We ran HSE on diffusion of interstitial P in aluminum(III) oxide (θ-phase, 5+ charge state) (remark: r2SCAN's barrier changed by +0.41 eV from the smaller supercell to the larger, so it may not be converged in the cell's size; In r2SCAN a form with the displaced host atom further from the guest, or the host further rearranged, lies up to 0.6 eV below the lowest compact form; r2SCAN's value in the smaller cell, where this and the later corrections are taken, differs from the larger cell's by 0.35 eV; this method missed its lab check) and found that its barrier height for migration in the [0 1 0] direction is 2.86 eV. When diffusion of interstitial Ge in carborundum in F-43m, No. 216 (3C, neutral charge state) is calculated with HSE, the 3D migration barrier is 1.92 eV. When migration of the Sc_Zr–V_Zr pair in zirconium(IV) oxide (monoclinic, 5- charge state) is calculated with RPA+ on HSE06's orbitals (remark: The guest and the vacancy have formal charges of one sign, so they may repel, and be kept together only by the definition; this method missed its lab check), the barrier height for migration in the [0 0 1] direction is 2.48 eV. We ran RPA+ on r2SCAN's orbitals on migration of the Te_As–V_As pair in gallium monoarsenide (zinc-blende, 2+ charge state) (remark: The guest and the vacancy have formal charges of one sign, so they may repel, and be kept together only by the definition; The lowest form's or the saddle's largest moves, in the smaller cell and then in HSE06, add up to over 0.8 Å, so HSE06's value is less sure; this method missed its lab check) and found that its 3D migration barrier is 2.73 eV. We ran r²SCAN on migration of the W_Hf–V_Hf pair in hafnium(IV) oxide (monoclinic, 2- charge state) (remark: The r2SCAN search in the smaller supercell gave a path whose top lies 0.2 eV above this path's highest saddle in that same cell; this method missed its lab check) and found that its barrier height for migration in the [0 0 1] direction is 3.30 eV. We ran r²SCAN on diffusion of interstitial Ta in indium monophosphide in F-43m, No. 216 (zinc-blende, 4+ charge state, unpaired electrons: 1) and found that its 3D migration barrier is 1.88 eV. When vacancy-mediated Ga self-diffusion in gallium mononitride (wurtzite, 3- charge state) is calculated with r²SCAN (remark: not checked against measurements), the energy barrier of the second-shortest elementary jump (3.18 Å) is 2.06 eV. We ran r²SCAN on diffusion of interstitial S in aluminium arsenide (zinc-blende, 2- charge state) and found that its 3D migration barrier is 1.48 eV. We ran r²SCAN on diffusion of interstitial Ni in tungsten(IV) selenide in P63/mmc, No. 194 (bulk 2H, neutral charge state) and found that its Em in the (0 0 1) plane is 1.21 eV and its upper bound on the 3D migration barrier is 2.80 eV. When diffusion of interstitial F in scandium sesquioxide (bixbyite, 1- charge state) is calculated with HSE (remark: this method missed its lab check), the 3D migration barrier is 2.12 eV. We ran HSE on diffusion of interstitial Si in lanthanum sesquioxide in P-3m1, No. 164 (hexagonal, 4+ charge state) (remark: The lowest form's or the saddle's largest moves, in the smaller cell and then in HSE06, add up to over 0.8 Å, so HSE06's value is less sure) and found that its Em in the (0 0 1) plane is 2.38 eV. When diffusion of interstitial La in carbon (diamond-cubic, 3+ charge state) is calculated with RPA+ on r2SCAN's orbitals (remark: In r2SCAN, with 2 unpaired electrons, a form that isn't compact lies up to 1.6 eV below the one that the barrier counts from; r2SCAN's gap at that k-point is only 0.25 eV in one structure, and the RPA is unsure at small gaps; r2SCAN's own value at that k-point differs by 0.38 eV from that with the cell's usual sampling, so the defect's levels disperse or its state differs), the 3D migration barrier is 2.34 eV.